Calculated properties

ωB97M(2)//PBE0-D3(BJ) predicts that the gas-phase reaction HfCl4 → HfCl3 + Cl (remark: not checked against measurements) has a bond dissociation enthalpy at 298 K of 502.4 kJ/mol.
ωB97M-V//PBE0-D3(BJ) predicts that the gas-phase reaction TaCl4(StBu) → TaCl4 + StBu (remark: not checked against measurements) has a bond dissociation enthalpy at 298 K of 245.7 kJ/mol, a Gibbs energy of reaction at 298 K and 1 bar of 189 kJ/mol, a Gibbs energy of reaction at 500 K and 1 bar of 150 kJ/mol and a Gibbs energy of reaction at 700 K and 1 bar of 111 kJ/mol.
ωB97M(2)//PBE0-D3(BJ) gives the gas-phase reaction TiCl3(OSiMe3) → TiCl3 + OSiMe3 (remark: not checked against measurements) a bond dissociation enthalpy at 298 K of 478.5 kJ/mol.
CCSD(T)//PBE0-D3(BJ) predicts that the gas-phase reaction ReCp(CO)2(SMe2) → ReCp(CO)2 + Me2S (remark: not checked against measurements) has a bond dissociation enthalpy at 298 K of 207.2 kJ/mol.
r2SCAN-D4//PBE0-D3(BJ) predicts that the gas-phase reaction InHI2 → InHI + I (remark: not checked against measurements) has a bond dissociation enthalpy at 298 K of 263.4 kJ/mol.
CCSD(T)//PBE0-D3(BJ) gives the gas-phase reaction Bi(SH)3 → Bi(SH)2 + SH (remark: not checked against measurements) a bond dissociation enthalpy at 298 K of 221.0 kJ/mol.
CCSD(T)//PBE0-D3(BJ) gives the gas-phase reaction BH2(CF3) → BH(CF3) + H (remark: not checked against measurements) a bond dissociation enthalpy at 298 K of 447.6 kJ/mol.
ωB97M-V//PBE0-D3(BJ) gives the gas-phase reaction Rh(CO)3(NO) → Rh(CO)2(NO) + CO (remark: not checked against measurements) a bond dissociation enthalpy at 298 K of 80.5 kJ/mol, a Gibbs energy of reaction at 298 K and 1 bar of 32 kJ/mol, a Gibbs energy of reaction at 500 K and 1 bar of -2 kJ/mol and a Gibbs energy of reaction at 700 K and 1 bar of -35 kJ/mol.
r2SCAN-D4//PBE0-D3(BJ) predicts that the gas-phase reaction In(NH2)2(NMe2) → In(NH2)(NMe2) + NH2 (remark: not checked against measurements) has a bond dissociation enthalpy at 298 K of 263.3 kJ/mol.
PBE0-D3(BJ) gives the gas-phase reaction Lu(OH)3 → Lu(OH)2 + OH (remark: not checked against measurements) a bond dissociation enthalpy at 298 K of 479.6 kJ/mol and a reaction entropy at 298 K and 1 bar of 143 J/(mol K).
r2SCAN-D4//PBE0-D3(BJ) gives the gas-phase reaction Ti(NEt2)4 → Ti(NEt2)3 + NEt2 (remark: not checked against measurements) a bond dissociation enthalpy at 298 K of 313.2 kJ/mol.
CCSD(T)//PBE0-D3(BJ) gives the gas-phase reaction GeCl4(CO) → GeCl4 + CO (remark: not checked against measurements; a ligand is only loosely held) a bond dissociation enthalpy at 298 K of 1.5 kJ/mol.